Simulation summary

We ran ωB97X-D3(BJ) on the encounter complex of NbBr5 and HN(CH3)2 in the gas-phase protolysis yielding Nb(N(CH3)2)Br4 and HBr (S = 0) and found that its Nb–Br distance (bond broken in the reaction) is 2.49 Å, its MBO of the Nb–Br bond that breaks in the reaction is 1.12, its H–N distance (bond broken in the reaction) is 1.02 Å, its MBO of the H–N bond that breaks in the reaction is 0.93, its Nb-N bond distance (bond that forms during the reaction) is 2.40 Å and its MBO(Nb–N) for the bond formed during the reaction is 0.40.